Within r2SCAN, Ir2 Pd1 Sn3 Y3 (No. 189) is found to have a volume of 21.2 Å³ per atom. PtAu2Bi6 (P-31m) was studied in r2SCAN+rVV10, where its volume equals 28.3 Å³ per atom. Ge6 Pt1 Y2 (No. 64) was studied in r2SCAN, where its volume equals 19.8 Å³ per atom. Co1 Hf1 Mg1 Pt1 (No. 216) was studied in r2SCAN, where its volume equals 16.0 Å³ per atom. In1 Li1 Te4 Zn2 (No. 121) was studied in r2SCAN+rVV10, where its volume equals 30.1 Å³ per atom. Within r2SCAN, Ag2HgRuF8 (P2/m) is found to have a volume of 15.5 Å³ per atom. Within r2SCAN, Co1 In2 Sn1 (No. 63) is found to have a volume of 21.9 Å³ per atom. Mo6 Ta1 V1 (No. 65) was studied in r2SCAN, where its volume equals 15.6 Å³ per atom. Ni2FeRhO6 (R3) was studied in r2SCAN+U, where its volume equals 9.9 Å³ per atom. Within r2SCAN, Ba4 Bi1 O8 Sb1 (No. 65) is found to have a volume of 17.7 Å³ per atom. Within r2SCAN+rVV10, Br2 Ce2 P1 (No. 164) is found to have a volume of 30.4 Å³ per atom. Within r2SCAN, Pd3Pt4Cu2 (C2/m) is found to have a volume of 14.4 Å³ per atom. Hf2 Mo1 Sn1 (No. 123) was studied in r2SCAN, where its volume equals 19.8 Å³ per atom. C20H26MnN4O12S2 (No. 2) was studied in r2SCAN+rVV10, where its volume equals 9.0 Å³ per atom. Within r2SCAN, Al1 Sc2 Si2 (No. 12) is found to have a volume of 17.6 Å³ per atom. Within r2SCAN, Al1 Ga2 Ni4 Zr1 (No. 166) is found to have a volume of 13.2 Å³ per atom.